GAM run on CaSO (Imm2) finished: theoretical band gap = 1.48 eV
HSE06 run on TiCu4 (Pnma), (100) surface, 4.5 Å film finished: work function = 4.44 eV
r2SCAN run on NiMn3 (0001) (P63/mmc), 3.9 Å slab finished: density of states within about 0.2 eV of the Fermi level = 1.475 states/eV per atom
PBEsol run on inverse Heusler CoMn2Ge (110) (F-43m), 8.0 Å slab (remark: doubtful) finished: work function = 4.65 eV
MACE-MPA-0 (machine-learned potential) run on W2Fe3V3Hf4 (R-3m) finished: energy of formation = -0.14 eV per atom
MVS run on skutterudite Ru4NdSb12 finished: density of states within about 0.4 eV of the Fermi level = 0.594 states/eV per atom, spin polarisation near the Fermi level = 17.06 %, largest spin moment on one atom = 3.165 μB
r2SCAN+SOC run on Ni3PtSi5 (P3m1) finished: density of states within about 0.4 eV of the Fermi level = 0.277 states/eV per atom
PBEsol run on PdPt3Hf2 (110) (P4mm), 9.7 Å slab (remark: doubtful) finished: density of states within about 0.2 eV of the Fermi level = 0.426 states/eV per atom
r2SCAN run on n = 2 Ruddlesden–Popper Ti2Sr3O7, substitutional Mo impurity at the Sr site (12-fold site), with 16.7% molybdenum (remark: doubtful: the cell isn't fully relaxed) finished: theoretical widest gap near the Fermi level = 1.189 eV, theoretical gap between filled and empty levels = 0.271 eV [lab value: undoped Ti2Sr3O7 (layered perovskite, I4/mmm): band gap 3.2 eV]
r2SCAN+D3(BJ)-ATM run on RuMo2V3 (010) (Cmmm), 12.8 Å slab finished: work function = 4.52 eV
r2SCAN run on Al2In2NP3 (Pmm2), substitutional C impurity at the P site (site 1 of 2), site fraction 1/12 finished: substitution energy = 2.54 eV
LDA run on wurtzite BP, substitutional Au impurity at the B site, site fraction 1/36 (remark: doubtful: it includes the strain energy of another functional's geometry) finished: substitution energy = 4.11 eV
r2SCAN run on CdSr2O3 (Imm2), substitutional Hg impurity at the Cd site, site fraction 1/5 (remark: doubtful: it includes the strain energy of another functional's geometry) finished: substitution energy = 1.42 eV
PBEsol run on Nb2Te3 (P21/m) finished: bulk modulus = 76 GPa
HSE03 run on NbZr2Hf2N5 (110) (I4mm), 4.5 Å slab finished: theoretical band gap = 0.00 eV
r2SCAN run on Sr2Pd3AuGa4 (P-4m2), Li substituting for Ga (site 1 of 3), 1 in 16 finished: substitution energy = 0.32 eV
HISS run on Ti2Y2O5S2 (101) (I4/mmm), 3.7 Å slab finished: ionization potential = 6.81 eV
PBEsol+DMFT run on CuSrO6I (11-20) (P312), 10.3 Å slab finished: largest lasting moment of a d shell in the paramagnet = 0.957 μB, largest instantaneous moment of a d shell = 0.987 μB
HSE06 run on Co2Zr3Mg (110) (P4/mmm), 8.6 Å slab finished: density of states within about 0.2 eV of the Fermi level = 0.546 states/eV per atom, spin polarisation near the Fermi level = 18.77 %, largest spin moment on one atom = 1.629 μB
mBEEF run on NbLuN2 (P63/mmc), neutral Nb vacancy, 32-atom cell, chemical potentials of the pure elements finished: defect formation energy = 4.72 eV
r2SCAN+rVV10 run on ZnPt2Sc (I4/mmm), neutral Sc vacancy, supercell of 32 atoms finished: density of states within about 0.4 eV of the Fermi level = 0.288 states/eV per atom
r2SCAN run on SrPtAs (I41md) finished: lattice constant a = 4.314 Å, lattice constant c = 14.95 Å
PET-OMAD-S (machine-learned potential) run on InAu3Sc2 (P-3m1), neutral Sc vacancy (next to 8 Au and 6 In), 36-atom cell, chemical potentials of the pure elements finished: defect formation energy = 2.72 eV
LDA run on ZnPdRhFe (110) (F-43m), 8.4 Å slab finished: density of states within about 0.2 eV of the Fermi level = 0.743 states/eV per atom, largest spin moment on one atom = 3.107 μB
HISS run on ZrSc3 (11-20) (P-6m2), 4.9 Å slab (remark: doubtful: it includes the strain energy of another functional's geometry) finished: surface energy = 1.41 J/m²
LDA run on ordered Sn0.75Ge0.25O2 (Pmmm), neutral O vacancy (site 4 of 4), 24-atom cell, chemical potentials of the pure elements (remark: doubtful: it includes the strain energy of another functional's geometry) finished: defect formation energy = 4.45 eV
r2SCAN run on Au2PdCo3Y6C3 (C2/m) finished: mean distance from Pd to its 8 nearest neighbours = 3.061 Å, mean distance from Au to its 8 nearest neighbours = 3.083 Å
rev-vdW-DF2 run on BiTeO4 (P1), substitutional I impurity at the Te site (3-fold site), site fraction 1/8 (remark: doubtful: it includes the strain energy of another functional's geometry) finished: substitution energy = 3.09 eV
PBEsol run on Al3Cu2Ag2 (R3m), neutral Ag vacancy (next to 9 Ag and 3 Cu), 28-atom cell, chemical potentials of the pure elements finished: defect formation energy = 1.05 eV
PBEsol run on PtSTe (P21/m), neutral Pt vacancy, 24-atom cell, chemical potentials of the pure elements finished: defect formation energy = 2.07 eV
GAM run on Pd12Ca (P6/mmm), substitutional Ni impurity at the Pd site (10-fold site), site fraction 1/36 (remark: doubtful) finished: net spin moment of the cell = 5.252 μB
HSE06 run on AgYSrSTe2 (010) (Cmcm), 21.4 Å slab finished: electron affinity = 2.17 eV